Simulation summary

* pristine Ru(0001), reaction [C2H2N3]H* + HfCl4 → [C2H2N3]HfCl3* + HCl at a full inhibitor layer of 1,2,4-triazole (bound by triazole → C2H3N3*; 3.8 per nm²), slab cell with a surface area of 1.57 nm²: rev-vdW-DF2//r2SCAN+rVV10 (remark: not checked against measurements) reaction energy from the separated reactants to the separated products -0.53 eV
* otherwise clean GaN(11-20), reaction OH* → O* + H* (decomposition of an adsorbed fragment; the group's H moves to a surface N atom that is three or more bonds from its site, and its O atom bonds to a surface Ga atom that is two bonds from its site) at two bonded surface atoms (Ga-OH and N-H), lateral cell size 1.14 nm²: rev-vdW-DF2//r2SCAN+rVV10 (remark: not checked against measurements) reaction energy 1.17 eV
* amorphous SiO$_2$ surface bearing 4.1 OH groups per nm², reaction [C2H3O2]* + Ti(NMe2)4 → NMe2* + [C2H3O2]Ti(NMe2)3 (Ti(NMe2)4 = tetrakis(dimethylamido)titanium) at a full inhibitor layer of acetic acid (bound by AcOH + OH* → C2H3O2* + H2O; 3.4 per nm²), less one molecule per cell,, slab cell with a surface area of 1.45 nm²: optB88-vdW//r2SCAN+rVV10 (remark: not checked against measurements; one patch of a glass that a learned potential made; the slab has a lower form) ΔE, separated reactants → adsorbed products -1.59 eV
* *Al(N(CH$_3$)$_2$)2Cl → *Al(N(CH$_3$)$_2$)2 + *Cl on IrAl(110) (Al/Ir termination): rev-vdW-DF2 (remark: this method puts whole depositions too far uphill) energy change of the surface reaction, each species adsorbed on its own 0.23 eV
* clean amorphous HfO$_2$ surface, ligand transfer O* + TiF4 → O-TiF3* + F*, which hands F to a top Hf atom (originally bonded to 5 O), A = 1.19 nm² per surface cell: r2SCAN+rVV10 (remark: not checked against measurements; one patch of a glass that a learned potential made) ΔE from the separated reactants to the product -2.43 eV, best-site reaction energy, ΔE$_r$, with the separated reactants as the zero of energy -3.62 eV
* BPSG with an atomic ratio B:P:Si = 3:2:14 (modeled as Si$_{28}$B$_6$P$_4$O$_{75}$), reaction P=O + H2O → P(OH)-OH of one molecule with one P=O bond, one reaction site chosen for a low transition state: 1.45 Å double bond, attacked P 4-fold coordinated by O, doubly bonded O coordinated to 1 P: r2SCAN on r2SCAN+rVV10 geometries (remark: the same calculation in r2SCAN+rVV10 missed its lab check on reaction energies; the glass is a bond-switching model) ΔE$_{rxn}$ (vs. free molecule + empty glass, negative = favourable) 0.48 eV
* the reaction Mo(N(CH3)2)3* → Mo(N(CH3)2)2* + N(CH3)2* on Mo(111): RPBE//rev-vdW-DF2 (remark: this method puts whole depositions too far uphill) energy change of the surface reaction, each species adsorbed on its own -0.52 eV
* pristine Co(0001), reaction CoCp2 → C10H9Co* + H* (by C-H scission; CoCp2 = bis(cyclopentadienyl)cobalt) at a full inhibitor layer of bis(dimethylamino)dimethylsilane (bound by SiMe2(NMe2)2 → SiC6H17N2* + ½ H2; 0.7 per nm²), slab cell with a surface area of 1.47 nm²: r2SCAN+rVV10 (remark: not checked against measurements) ΔE, separated reactants → adsorbed products -1.69 eV